When thermal ALD of Mo on Mo(321) using CpMo(CO)2(η3-C3H5) followed by HCOOH (doses: 10 Pa for 2 s then 100 Pa for 10 s, with 5 s purges) is calculated with a mean-field microkinetic model on r2SCAN+rVV10//rev-vdW-DF2 (worse than guessing on published processes) (remark: this model missed its lab check; every site acts as a step edge in the model; the precursor already loosens a ligand as it lands; the model has no sink for the precursor's carbon, so any that stays limits growth; saturation is unsure, as dense layers rebuild the surface; no growth of Mo, with solid C favoured; that may be false, as this functional puts deposition too far uphill), the net Mo GPC at 100 °C is 0.00 atoms/nm² and the net Mo GPC at 300 °C is 0.00 atoms/nm².